formula & symmetry & theory & remark & bulk resistivity at room temperature [μΩ-cm] \\
\hline
BaRuCuGe2 & No. 119 & PBEsol & - & 44 \\
TiWRu4Al2 & No. 123 & r2SCAN & doubtful & 30 \\